crystal	space group	system	functional	result
Pd5Te(0001) surface	P-62m	-	RPBE	ΔE_C (RPBE) 2.22 eV
Ba2Ru3Ga8	C2/m	(001) surface, slab: large	RPBE	ΔE_C (RPBE) 3.04 eV; ΔE_O (RPBE) -1.03 eV; RPBE adsorption energy difference E_ads(C) − E_ads(O) 4.07 eV
Th3Rh3Sb4(110) surface	I-43d	-	RPBE	ΔE_C (RPBE) 2.94 eV
ZrSi2-type HfSi2(021) surface	-	-	RPBE	ΔE_C (RPBE) 1.71 eV
TbPdIn	P-62m	(11-21) surface	RPBE	ΔE_C (RPBE) 3.11 eV; CH3 adsorption energy using the revised PBE functional of Hammer, Hansen and Nørskov 0.64 eV; DFT-RPBE adsorption energy of atomic carbon minus that of CH3 2.47 eV
Mn4Ge3Si(11-20) surface	R3	slab: large	RPBE	ΔE_C (RPBE) 2.28 eV; ΔE_O (RPBE) -0.37 eV; RPBE adsorption energy difference E_ads(C) − E_ads(O) 2.65 eV
NiPt3Al4(10-11) surface	R3	-	RPBE	ΔE_C (RPBE) 3.37 eV; ΔE_O (RPBE) -0.30 eV; RPBE adsorption energy difference E_ads(C) − E_ads(O) 3.67 eV
Fe6SnGe(10-10) surface	P-6m2	-	RPBE	ΔE_C (RPBE) 1.76 eV; ΔE_O (RPBE) -0.09 eV; RPBE adsorption energy difference E_ads(C) − E_ads(O) 1.85 eV
SrNd2O4(130) surface	Cmcm	-	RPBE	ΔE_C (RPBE) 4.54 eV
Pd2Be(001) surface	I4/mmm	-	RPBE	ΔE_C (RPBE) 2.74 eV; CH3 adsorption energy using the revised PBE functional of Hammer, Hansen and Nørskov 1.01 eV; DFT-RPBE adsorption energy of atomic carbon minus that of CH3 1.72 eV
Ni2SnSb	P-6m2	(11-22) surface, slab: large	RPBE	ΔE_C (RPBE) 3.36 eV; CH3 adsorption energy using the revised PBE functional of Hammer, Hansen and Nørskov 0.77 eV; DFT-RPBE adsorption energy of atomic carbon minus that of CH3 2.59 eV
Co2ZnB2(001) surface	Pmmn	slab: large	RPBE	ΔE_C (RPBE) 2.86 eV; ΔE_O (RPBE) 0.25 eV; RPBE adsorption energy difference E_ads(C) − E_ads(O) 2.61 eV